{"compound": "Li2HoBiS4", "space_group": "P2/m", "method": "DFT-HSE06", "remark": "4f levels left out", "calculated minimum direct band gap [eV]": 3.01}
{"compound": "AgEu2Te4", "space_group": "P-4m2, tetragonal", "method": "r2SCAN+rVV10", "DOS at the Fermi level (SOC included) [per eV per atom]": 0.92}
{"compound": "Pt2B", "space_group": "P21/c, monoclinic", "method": "DFT-r2SCAN", "minimum Pt–B interatomic distance [angstrom]": 2.17}
{"compound": "Co9MoTa2", "space_group": "P4/mmm, tetragonal", "method": "DFT-r2SCAN", "V/N [A^3/atom]": 11.7}
{"compound": "IrNaK2O4", "space_group": "I-4, tetragonal", "method": "DFT-r2SCAN", "electron DOS effective mass [m0]": 0.98, "300 K effective density of conduction-band states NC [cm^-3]": 2.4e+19, "energy separation to the next conduction band of the same spin [eV]": 4.44, "exchange splitting between the conduction band minima of the two spin channels [eV]": 0.46, "mh [m0]": 10, "mh* (DOS) [m0]": 9.9}
{"compound": "CuCo4S8", "space_group": "F-43m", "method": "DFT-r2SCAN", "N(EF) [per eV per atom]": 0.66}
{"compound": "Pt4Sc", "space_group": "Imma, orthorhombic", "method": "DFT-r2SCAN", "number of 3d electrons per scandium atom in filled states": 1.8, "EF-referenced center of mass of the occupied Sc 3d partial DOS [eV]": -3.13, "number of 5d electrons per platinum atom in filled states": 9.0, "EF-referenced center of mass of the occupied Pt 5d partial DOS [eV]": -3.42}
{"compound": "Ni2SiP", "space_group": "Pbca", "method": "DFT-r2SCAN", "V/N [A^3/atom]": 12.3}
{"compound": "Ra2CdB6O12", "space_group": "R-3", "method": "DFT-r2SCAN", "average Bader volume of Ra [Å3]": 27.5, "average Bader volume of Cd [Å3]": 14.4, "average Bader volume of B [Å3]": 1.6, "average Bader volume of O [Å3]": 15.5}
{"compound": "Ce6S5Cl", "space_group": "C2/m, monoclinic", "method": "DFT-HSE06", "calculated Eg [eV]": 0.00}
{"compound": "Co2MgBaF8", "space_group": "P-1, triclinic", "method": "r2SCAN+U", "net magnetization [Bohr magnetons per atom]": 0.00}
{"compound": "Rb4GeBr6", "space_group": "R-3c, rhombohedral", "method": "r2SCAN+rVV10", "number of 4p electrons per rubidium atom in filled states": 6.0, "centre of gravity of the occupied Rb 4p states with respect to the top of the valence band [eV]": -9.83, "number of 4s electrons per germanium atom in filled states": 1.9, "centre of gravity of the occupied Ge 4s states with respect to the top of the valence band [eV]": -5.93, "number of 4p electrons per germanium atom in filled states": 1.6, "number of 4p electrons per bromine atom in filled states": 5.6}
{"compound": "TcKBr6Cl", "space_group": "P1, triclinic", "method": "r2SCAN+rVV10", "splitting between the top valence band and the next same-spin band [eV]": 0.03}
{"compound": "Ga3Pd2Ba3", "space_group": "Cmcm, orthorhombic", "method": "DFT-r2SCAN", "formation energy per atom [eV/atom]": -0.58}
{"compound": "KTl2VO4", "space_group": "Pmn21", "method": "r2SCAN+rVV10", "electric field gradient (EFG) Vzz at potassium nuclei [×10²¹ V/m²]": 2.65, "asymmetry parameter of the electric field gradient at K": 0.40, "modulus of the potassium nuclear quadrupole coupling e²Qq/h [MHz]": 3.87, "maximum potassium nuclear quadrupole resonance (NQR) frequency [MHz]": 1.98, "electric field gradient (EFG) Vzz at thallium nuclei [×10²¹ V/m²]": -15.0, "asymmetry parameter of the electric field gradient at Tl": 0.73}
{"compound": "NbCeO4Cl", "space_group": "C2/m, monoclinic", "method": "DFT-r2SCAN", "energy spacing of the two uppermost valence bands [eV]": 0.14}
{"compound": "CrTlS2", "space_group": "P21/m, monoclinic", "method": "DFT-HSE06", "calculated minimum direct band gap [eV]": 1.22, "calculated band gap in the presence of spin-orbit coupling [eV]": 1.06}
{"compound": "GaSc3Li4S8", "space_group": "R-3m, rhombohedral", "method": "DFT-r2SCAN", "formation energy per atom [eV/atom]": -1.75}
{"compound": "ordered SnTe0.5Se0.5", "space_group": "R-3m, rhombohedral", "method": "DFT-HSE06", "calculated band gap in the presence of spin-orbit coupling [eV]": 0.11}
{"compound": "Hf2ZrGeO8", "space_group": "I-42m", "method": "r2SCAN with spin–orbit coupling", "valence-band spin splitting [meV]": 0.00, "spin-splitting energy ΔE (CB) [meV]": 33}
{"compound": "HgPd5As", "space_group": "P4/mmm, tetragonal", "method": "DFT-r2SCAN", "remark": "metallic, and in good metals electrons carry most of the heat", "κel at room temperature from the Wiedemann–Franz relation [W m⁻¹ K⁻¹]": 79, "Pugh's ratio B/G": 3.31, "longitudinal wave velocity [km/s]": 4.30, "transverse sound velocity [km/s]": 2.00, "mean sound velocity vm [km/s]": 2.25, "characteristic Debye temperature Θ [K]": 264, "minimum lattice contribution to the thermal conductivity [W m⁻¹ K⁻¹]": 0.72}
{"compound": "Mn3CoAs2", "space_group": "P-4m2", "method": "DFT-r2SCAN", "volume dependence of the magnetic moment, ∂ln m/∂ln V": 0.61, "modulus of hydrostatic compression [GPa]": 92.5}
{"compound": "Ir2VSi", "space_group": "P4/mmm", "method": "DFT-r2SCAN", "λ at the reflectance dip [nm]": 470, "reflectance at the dip [%]": 49}
{"compound": "Tl3SbBr6", "space_group": "P42/m, tetragonal", "method": "r2SCAN+rVV10", "energy spacing of the two uppermost valence bands [eV]": 0.00}
{"compound": "NiBaSi", "space_group": "Pnma, orthorhombic", "method": "DFT-r2SCAN", "ε′(633 nm)": 0.47, "imaginary permittivity ε″ at 633 nm": 9.7}
{"compound": "AlGa4Ni3Y2", "space_group": "P-4m2, tetragonal", "method": "DFT-r2SCAN", "interband contribution to ε2 at 3 eV": 11, "interband contribution to ε2 at 5 eV": 9.3}
{"compound": "Ga2Mg2Ca", "space_group": "I4/mmm, tetragonal", "method": "DFT-r2SCAN", "R(450 nm) [%]": 43, "R(550 nm) [%]": 63, "R(633 nm) [%]": 71, "R(650 nm) [%]": 71}
{"compound": "LuCoSi", "space_group": "Pnma", "method": "DFT-r2SCAN", "stiffness coefficient c11 [GPa]": 236, "stiffness coefficient c12 [GPa]": 46.4, "stiffness coefficient c13 [GPa]": 84.1, "stiffness coefficient c22 [GPa]": 235, "stiffness coefficient c23 [GPa]": 94.4, "stiffness coefficient c33 [GPa]": 174}
{"compound": "Zn3Pd2Y3", "space_group": "P-62m, hexagonal", "method": "DFT-r2SCAN", "number of 4d electrons per yttrium atom in filled states": 2.3, "EF-referenced center of mass of the occupied Y 4d partial DOS [eV]": -2.14, "number of 4d electrons per palladium atom in filled states": 9.3, "EF-referenced center of mass of the occupied Pd 4d partial DOS [eV]": -3.64, "number of 3d electrons per zinc atom in filled states": 10, "EF-referenced center of mass of the occupied Zn 3d partial DOS [eV]": -7.24}
{"compound": "RhNiMgSb", "space_group": "F-43m, cubic", "method": "DFT-r2SCAN", "interband contribution to ε2 at 3 eV": 11, "interband contribution to ε2 at 5 eV": 6.2}
{"compound": "BaAuBi", "space_group": "P63/mmc", "method": "r2SCAN+rVV10", "absorption cross section per particle volume (C_abs/V) for a small sphere immersed in water, 400 to 700 nm [μm²/μm³]": 16, "absorption cross section per particle volume (C_abs/V) for a small sphere immersed in water, 700 to 1350 nm [μm²/μm³]": 2.1}
{"compound": "GdO2", "space_group": "C2/m, monoclinic", "method": "DFT-r2SCAN", "mh* (∥ b) [m0]": 1.1, "hole effective mass at 13 degrees from the direction perpendicular to the bc plane [m0]": 1.6, "hole eff. mass (13° from c) [m0]": 3.7}